First-principles data

SiIN(CH₃)₂ on Si-terminated HfSi(210) (b < c < a setting) | RPBE//rev-vdW-DF2 (remark: the same calculation in rev-vdW-DF2 missed its lab check; some starts fell apart, so it may be short-lived) | ΔE_form against gas-phase CH₄, NH₃, SiH₄, HI and H₂: 0.85 eV
SiH3 adsorbed on Ru(0001) precovered with 1.9 acac per nm², 1.59 nm² cell, acac: acetylacetonate | rev-vdW-DF2 (remark: this method missed its lab check on clean surfaces; a bond is so stretched that an adsorbate may be little more than its pieces) | formation energy ΔEf with respect to gaseous SiH₄ and H₂: -2.33 eV
NH2 adsorbed on Mo(110) precovered with 8.9 Cl per nm², 1.12 nm² cell | rev-vdW-DF2 (remark: this method missed its lab check on clean surfaces) | formation energy ΔEf with respect to gaseous NH₃ and H₂: -0.14 eV | ΔE_ads relative to the clean surface (positive = weaker adsorption): 1.10 eV
Cl_O in low-density a-InGaZnO₄ (4.75 g/cm³), at an O site originally bonded to Ga at 1.81 Å, In at 2.05 Å, In at 2.21 Å, Fermi level at the conduction band minimum, against ½Cl2 and ½O2 | DD-PBE0 (remark: a learned potential made the glass; not checked against measurements; one site in one model; may include the glass's own relaxation) | energy required to form the defect in charge state +1: 2.23 eV
adsorbed CCCHCHCHCO on Cu(111) | optB88-vdW//rev-vdW-DF2 (remark: the same calculation in rev-vdW-DF2 missed its lab check) | formation energy E_f with respect to gaseous CH₄, H₂O and H₂: 9.62 eV
adsorbed CHNHC on Ni(111) | optB88-vdW//rev-vdW-DF2 (remark: the same calculation in rev-vdW-DF2 missed its lab check) | formation energy E_f with respect to gaseous CH₄, NH₃ and H₂: 3.48 eV
adsorbed OCCHCO on Co(0001) | optB88-vdW//rev-vdW-DF2 (remark: the same calculation in rev-vdW-DF2 missed its lab check) | formation energy E_f with respect to gaseous H₂O, CH₄ and H₂: 4.15 eV
AlH(N(CH3)2) adsorbed on Al/Rh-terminated RhAl(110) | r²SCAN+rVV10//rev-vdW-DF2 (remark: the same calculation in rev-vdW-DF2 missed its lab check) | formation energy taking Al(s), CH₄(g), NH₃(g) and H₂(g) as the reference states: -0.45 eV
cyclo[CH₂CH₂CH₂CH₂CH] on Si-terminated PtSi(011) (axes b < a < c) | rev-vdW-DF2 (remark: this method missed its lab check) | formation energy ΔEf with respect to gaseous CH₄ and H₂: 2.58 eV
SiF₃ on the mixed nickel/silicon-terminated NiSi (111) surface | RPBE//rev-vdW-DF2 (remark: the same calculation in rev-vdW-DF2 missed its lab check) | formation energy E_f with respect to gaseous HF, SiH₄ and H₂: -3.92 eV
SiHCl(ads) on NiSi₂(111) with Si termination | RPBE//rev-vdW-DF2 (remark: the same calculation in rev-vdW-DF2 missed its lab check) | formation energy E_f with respect to gaseous SiH₄, HCl and H₂: -0.69 eV
TaNF₄(ads) on nitrogen-terminated ε-TaN(101̄1) | optB88-vdW//rev-vdW-DF2 (remark: the same calculation in rev-vdW-DF2 missed its lab check) | formation energy taking Ta(s), HF(g), NH₃(g) and H₂(g) as the reference states: -9.03 eV
Cl_O in amorphous In-Ga oxide (In:Ga = 1:2), mean over sites, Fermi level at the conduction band minimum, against ½Cl2 and ½O2 | HSE06 (relaxed in HSE06) (remark: a learned potential made the glass; not checked against measurements; some of its traps are shallow in r2SCAN, and may ionise in a larger cell) | energy required to form the defect in charge state -1: 3.26 eV
interstitial O₂ molecule in a-InGaZnO of composition In:Ga:Zn = 2:1:2, mean over sites beside voids, Fermi level at the conduction band minimum, against O2 gas | DD-PBE0 (remark: a learned potential made the glass; not checked against measurements, and a related check on crystals missed; without dispersion) | energy required to form the defect in charge state 0: 1.19 eV | energy required to form the defect in charge state -1: 0.22 eV | energy required to form the defect in charge state -2: -0.39 eV
O interstitial in 1:3:2 (In:Ga:Zn) amorphous In-Ga-Zn oxide, at a site where it rests at charge 0 as a peroxide ion, with O bonded to Ga at 1.87 Å, Zn at 2.06 Å, Zn at 2.44 Å, and O bonded to Zn at 1.94 Å, Zn at 1.99 Å, Fermi level at the conduction band minimum, against ½O2 | HSE (remark: a learned potential made the glass; not checked against measurements, and a related check on crystals missed; a single hole may be bound too weakly; one site in one model) | energy required to form the defect in charge state -1: 0.66 eV
CH₃C(CH₂)NC(CH₃)NCCH₃ on δ-Ni₂Si(100), Ni-terminated, in the b < a < c axis setting | r²SCAN+rVV10//rev-vdW-DF2 (remark: the same calculation in rev-vdW-DF2 missed its lab check) | formation energy E_f with respect to gaseous CH₄, NH₃ and H₂: 7.22 eV